Q: What does r²SCAN+U give for LiNi5O5F (space group P4/mmm)?
A: The average voltage for complete lithium deintercalation is 4.66 V.

Q: What does r²SCAN+U give for Co2LiO8P2 (space group C2, #5)?
A: The average voltage for complete lithium deintercalation is 4.26 V.

Task: estimate the r²SCAN+U result for LiO8V3Zn2 (space group C2/m, #12).
Answer: average voltage for complete lithium deintercalation 3.64 V

Task: estimate the r²SCAN+U result for F7LiV2 (space group C2/c, #15).
Answer: average voltage for complete lithium deintercalation 4.48 V

Q: What does r²SCAN+U give for BaLi2MnO8V2 (space group P-3, #147)?
A: The average voltage for complete lithium deintercalation is 3.48 V.